DFT results

At the r²SCAN level, L12 HfIr$_3$ shows a minimum site-exchange energy of two unlike atoms of 3.20 eV.
At the r2SCAN+rVV10 level, GeSiTe$_3$ [No. 14] (elements: metals) shows a minimum site-exchange energy of two unlike atoms of -0.12 eV.
According to r²SCAN, Fe$_5$Pd$_7$ [No. 12] has a minimum site-exchange energy of two unlike atoms of -0.05 eV.
At the r²SCAN level, La$_2$SrTe$_4$ [No. 122] shows a minimum site-exchange energy of two unlike atoms of 0.04 eV.
According to HSE, CaCu$_2$S$_2$ [No. 164] has a minimum site-exchange energy of two unlike atoms of 2.05 eV.
According to r2SCAN+rVV10, GeSb$_2$Se$_4$ [No. 166] (elements: metals) has a minimum site-exchange energy of two unlike atoms of 0.06 eV.
According to r2SCAN+rVV10, As$_3$Mg$_2$PSn$_2$ [No. 5] has a minimum site-exchange energy of two unlike atoms of 0.81 eV.
According to HSE, Ag$_2$In$_2$S$_5$Zn [No. 5] (elements: metals) has a minimum site-exchange energy of two unlike atoms of 0.19 eV.
According to r²SCAN, B19 MoRh has a minimum site-exchange energy of two unlike atoms of 0.90 eV.
According to r²SCAN, GaPSZn [No. 160] has a minimum site-exchange energy of two unlike atoms of 0.72 eV.
According to r²SCAN, Ba$_4$N$_4$Zr [No. 2] has a minimum site-exchange energy of two unlike atoms of 1.68 eV.
According to r2SCAN+rVV10, Nd2CoSb4 [P-4m2] (remark: another defect is cheaper) has a minimum site-exchange energy of two unlike atoms of 2.56 eV.
According to r²SCAN, Mn3CoB4 [Pm] has a minimum site-exchange energy of two unlike atoms of -0.15 eV.
At the r²SCAN level, Co$_{12}$Mn$_5$Y$_2$ [No. 166] shows a minimum site-exchange energy of two unlike atoms of -0.41 eV.
According to r2SCAN+rVV10, tetradymite (Bi14Te13S8) [R-3] has a minimum site-exchange energy of two unlike atoms of 1.34 eV.
At the r²SCAN level, Cu$_2$ScTe$_3$ [No. 12] (remark: another defect is cheaper) shows a minimum site-exchange energy of two unlike atoms of 1.31 eV.